DFT results

We ran BEEF-vdW on rescaled rev-vdW-DF2 geometries on substitutional Ge at the Ti site 4.7 Å below the Si-terminated C54-TiSi<sub>2</sub>(111) surface (cell edges a₀ < b₀ < c₀) (remark: the same calculation in rev-vdW-DF2 missed its lab check on pure metals; the clean surface is partly reconstructed) and found that its substitution energy (Ge taken from solid Ge, Ti returned to solid Ti) is 4.39 eV.
When the Hf<sub>Si</sub> defect in NiSi (nickel monosilicide) in Pnma is calculated with DFT-PBEsol (remark: not checked against measurements), the formation energy relative to that of Hf's most stable site (extreme Ni-rich limit, where a native defect costs no energy) is 0.00 eV, the formation energy relative to that of Hf's most stable site (extreme Si-rich limit, where a native defect costs no energy) is 1.35 eV and the formation energy relative to that of Hf's most stable site (chemical potentials midway between their two extremes) is 0.00 eV.